Simulation summary

| Crystal | System | Theory | Remark | ¹⁷O isotropic hyperfine coupling constant [MHz] | Principal value of A(¹⁷O) with the smallest magnitude [MHz] | Oxygen-17 principal hyperfine parameter A of intermediate magnitude [MHz] | Principal value of A(¹⁷O) with the largest magnitude [MHz] |
|---|---|---|---|---|---|---|---|
| gallium zinc oxide (amorphous, 5 Ga per 1 Zn) | O atom (neighbours Ga at 1.87 Å (which has 5 O), Zn at 1.93 Å (4 O), Zn at 2.10 Å (4 O); 2.51 Å from the defect) at an O vacancy holding two H (charge +1; as two H on metals; the missing O was bonded to 2 Ga and 1 Zn; nearest metals Ga at 1.8 Å, Ga at 2.2 Å, Zn at 2.3 Å, Ga at 2.9 Å and Ga at 3.2 Å) | HSE06 on r²SCAN geometries | a learned potential made the glass; the structure isn't a minimum in HSE06; this form is never the stable one in HSE06 | -11.9 | -0.4 | -0.7 | -34.5 |
| amorphous InGaZnO₄ with a low mass density of 5.24 g cm⁻³ | O atom (neighbours Zn at 2.06 Å (which has 4 O), In at 2.16 Å (5 O), In at 2.21 Å (3 O), In at 2.22 Å (5 O); 3.08 Å from the defect) at an O vacancy holding one H (charge 0; as H on metal; the missing O was bonded to 2 In and 1 Ga; nearest metals Ga at 1.9 Å, In at 2.3 Å, In at 2.4 Å, In at 2.9 Å and Ga at 3.2 Å) | HSE06 on r²SCAN geometries | not checked against measurements; a learned potential made the glass; this form is never the stable one in HSE06 | -137 | -122 | -122 | -168 |
| non-crystalline In–Ga–Zn oxide with [In]:[Ga]:[Zn] = 2:1:2 | O atom (neighbours Zn at 1.90 Å (which has 3 O), Zn at 1.99 Å (4 O), Zn at 2.03 Å (5 O), In at 2.40 Å (5 O); 2.14 Å from the defect) at an O vacancy with one H 3.8 Å away (charge 0; as H on metal; the missing O was bonded to 2 In and 1 Zn; the metals nearest to the vacant site are Zn at 1.6 Å, Ga at 1.8 Å, Zn at 2.2 Å, Zn at 3.1 Å and In at 3.1 Å) | r2SCAN meta-GGA | not checked against measurements; a learned potential made the glass; this form is never the stable one in HSE06 | -30.5 | -19.2 | -19.3 | -53.1 |
| non-crystalline In–Ga–Zn oxide with [In]:[Ga]:[Zn] = 1:3:2 | O atom (neighbours Ga at 1.84 Å (which has 3 O), Ga at 1.88 Å (4 O), Zn at 2.02 Å (4 O); 3.26 Å from the defect) at an O vacancy with one H 3.9 Å away (charge 0; as H on metal; the missing O was bonded to 2 Ga and 1 Zn; the metals nearest to the vacant site are Zn at 1.4 Å, Ga at 1.9 Å, Ga at 2.3 Å, Zn at 3.1 Å and Zn at 3.7 Å) | LAK on r²SCAN geometries | not checked against measurements; a learned potential made the glass; this form is never the stable one in HSE06 | -36.8 | -26.0 | -26.5 | -57.8 |
| indium zinc oxide (amorphous, 1 In per 5 Zn) | O atom (neighbours Zn at 1.98 Å (which has 4 O), Zn at 2.03 Å (4 O), In at 2.11 Å (3 O), In at 2.34 Å (5 O); 3.35 Å from the defect) at an O vacancy with one H 2.7 Å away (charge 0; as H on metal; the missing O was bonded to 1 In and 2 Zn; the metals nearest to the vacant site are In at 1.7 Å, Zn at 2.2 Å, Zn at 2.5 Å, Zn at 2.6 Å and Zn at 3.1 Å) | r2SCAN meta-GGA | not checked against measurements; a learned potential made the glass; this form is never the stable one in HSE06 | -20.6 | -10.2 | -10.6 | -41.0 |
| amorphous In-Ga oxide (In:Ga = 1:5) | O atom (neighbours Ga at 1.80 Å (which has 4 O), Ga at 1.86 Å (5 O), In at 2.14 Å (4 O); 3.3 Å from the defect) at an O vacancy with one H 2.8 Å away (charge 0; as H on metal; the missing O was bonded to 1 In and 2 Ga; the metals nearest to the vacant site are Ga at 2.1 Å, In at 2.2 Å, Ga at 2.6 Å, In at 2.8 Å and Ga at 3.2 Å) | HSE06 on r²SCAN geometries | not checked against measurements; a learned potential made the glass; this form is never the stable one in HSE06 | -112 | -98.0 | -98.0 | -139 |
| non-crystalline In–Ga–Zn oxide with [In]:[Ga]:[Zn] = 5:1:6 | O atom (neighbours Zn at 1.83 Å (which has 3 O), Zn at 1.89 Å (4 O), Zn at 2.00 Å (4 O); 2.74 Å from the defect) at an O vacancy (charge +1; the missing O was bonded to 2 In and 2 Zn; nearest metals Zn at 2.1 Å, In at 2.1 Å, Zn at 2.2 Å, In at 2.3 Å and Ga at 3.7 Å) | LAK on r²SCAN geometries | not checked against measurements; a learned potential made the glass; the structure isn't a minimum in HSE06; it may ionize in a larger cell; this form is never the stable one in HSE06 | -52.0 | -45.3 | -45.5 | -65.0 |
| Ga₂O₃ (amorphous) | O atom (neighbours Ga at 1.86 Å (which has 4 O), Ga at 1.88 Å (3 O), Ga at 1.95 Å (5 O); 2.89 Å from the defect) at an O vacancy holding one H (charge 0; as H on metal; the missing O was bonded to 3 Ga; nearest metals Ga at 1.7 Å, Ga at 2.5 Å, Ga at 2.7 Å, Ga at 3.2 Å and Ga at 3.7 Å) | r2SCAN meta-GGA | not checked against measurements; a learned potential made the glass; this form is never the stable one in HSE06 | -79.6 | -69.6 | -70.0 | -99.3 |